First-principles data

Task: estimate the r2SCAN result for YFe4Al8 (I4/mmm).
Answer: modulus of elasticity in shear 89 GPa and Young's modulus 213 GPa

Q: What does r2SCAN give for rutile VO2 (P42/mnm)?
A: The modulus of elasticity in shear is 120 GPa and the Young's modulus is 310 GPa.

Q: What does r2SCAN give for B2 RuV (No. 221)?
A: The modulus of elasticity in shear is 100 GPa and the Young's modulus is 264 GPa.

Task: estimate the r2SCAN result for MnTiNbN2 (P4/nmm).
Answer: modulus of elasticity in shear 137 GPa and Young's modulus 343 GPa

Q: What does r2SCAN give for Na2O (No. 225)?
A: The modulus of elasticity in shear is 35 GPa and the Young's modulus is 85 GPa.

Task: estimate the r2SCAN+U result for NiSi(BO3)2 (R-3).
Answer: modulus of elasticity in shear 126 GPa and Young's modulus 314 GPa

Q: What does r2SCAN give for Fe2N3Ti3 (No. 139)?
A: The modulus of elasticity in shear is 152 GPa and the Young's modulus is 377 GPa.

Task: estimate the r2SCAN+rVV10 result for S2Sc2Se (No. 15).
Answer: modulus of elasticity in shear 37 GPa and Young's modulus 96 GPa

Q: What does r2SCAN+rVV10 give for Co5Ge5LiMo4 (No. 82)?
A: The modulus of elasticity in shear is 99 GPa and the Young's modulus is 253 GPa.

Task: estimate the r2SCAN+U result for trirutile-type F6LiV2.
Answer: modulus of elasticity in shear 39 GPa and Young's modulus 101 GPa

Task: estimate the r2SCAN+U result for MnMoO6Y2 (No. 14).
Answer: modulus of elasticity in shear 62 GPa and Young's modulus 166 GPa

Task: estimate the r2SCAN+U result for CrFeO3 (No. 62).
Answer: modulus of elasticity in shear 62 GPa and Young's modulus 166 GPa

Task: estimate the r2SCAN result for AlBFe (No. 63).
Answer: modulus of elasticity in shear 108 GPa and Young's modulus 270 GPa

Task: estimate the r2SCAN result for CrCuS2 (No. 160).
Answer: modulus of elasticity in shear 47 GPa and Young's modulus 123 GPa

Task: estimate the r2SCAN+rVV10 result for BaSSe2Zr (No. 62).
Answer: modulus of elasticity in shear 32 GPa and Young's modulus 80 GPa

Task: estimate the r2SCAN result for CaO4ScV (No. 62).
Answer: modulus of elasticity in shear 96 GPa and Young's modulus 242 GPa

Task: estimate the r2SCAN result for CaMnFeHfO6 (P21).
Answer: modulus of elasticity in shear 77 GPa and Young's modulus 202 GPa

Q: What does r2SCAN give for Os7W (No. 187)?
A: The modulus of elasticity in shear is 255 GPa and the Young's modulus is 634 GPa.

Task: estimate the r2SCAN result for BOs5Re4 (No. 187).
Answer: modulus of elasticity in shear 239 GPa and Young's modulus 599 GPa

Q: What does r2SCAN give for Ga5Ni6Sc2 (No. 200)?
A: The modulus of elasticity in shear is 70 GPa and the Young's modulus is 183 GPa.

Task: estimate the r2SCAN result for AlNiO2 (No. 12).
Answer: modulus of elasticity in shear 98 GPa and Young's modulus 250 GPa

Task: estimate the PBEsol result for FeSiY (No. 62).
Answer: modulus of elasticity in shear 58 GPa and Young's modulus 147 GPa

Task: estimate the r2SCAN result for Co2Rh (No. 139).
Answer: modulus of elasticity in shear 87 GPa and Young's modulus 229 GPa

Task: estimate the r2SCAN result for Nb5O7 (No. 25).
Answer: modulus of elasticity in shear 101 GPa and Young's modulus 262 GPa

Q: What does r2SCAN give for Ga3H4K4MnO12 (No. 1)?
A: The modulus of elasticity in shear is 12 GPa and the Young's modulus is 33 GPa.

Q: What does r2SCAN give for Be5CaP4 (No. 10)?
A: The modulus of elasticity in shear is 68 GPa and the Young's modulus is 162 GPa.

Q: What does r2SCAN+U give for Cu2MoO5 (Cmce)?
A: The modulus of elasticity in shear is 25 GPa and the Young's modulus is 63 GPa.

Q: What does r2SCAN give for Hg5Ni3O8 (No. 166)?
A: The modulus of elasticity in shear is 20 GPa and the Young's modulus is 57 GPa.

Task: estimate the r2SCAN+rVV10 result for MoO8V2 (No. 2).
Answer: modulus of elasticity in shear 32 GPa and Young's modulus 77 GPa

Q: What does r2SCAN give for Al5Be20Mn3Ni2 (No. 160)?
A: The modulus of elasticity in shear is 128.8 GPa and the Young's modulus is 290 GPa.

Q: What does r2SCAN give for Mn5C2 (C2/c)?
A: The modulus of elasticity in shear is 80 GPa and the Young's modulus is 201 GPa.

Task: estimate the r2SCAN result for Nb2ScSe (No. 129).
Answer: modulus of elasticity in shear 35.3 GPa and Young's modulus 88 GPa